crystal	case	theory	remark	log₁₀(k/s⁻¹) for the lowest-barrier Cl hop to another site, q = -1, 100 °C	log₁₀(k/s⁻¹) for the lowest-barrier Cl hop to another site, q = -1, 250 °C	log₁₀(k/s⁻¹) for the lowest-barrier Cl hop to another site, q = -1, 400 °C
chlorine interstitial in melt-quenched amorphous InGaZnO₄ (3 K/ps)	mean over sites	DD-PBE0 + transition-state theory with r²SCAN prefactors	a learned potential made the glass; not checked against measurements; a lower hop is often missed; one hop doesn't show how mobile it is	-2.9	1.5	4.0
interstitial chlorine in amorphous indium gallium zinc oxide (In:Ga:Zn = 4:1:1)	mean over sites	r²SCAN + transition-state theory	a learned potential made the glass; not checked against measurements; a lower hop is often missed; one hop doesn't show how mobile it is	-8.8	-2.4	1.1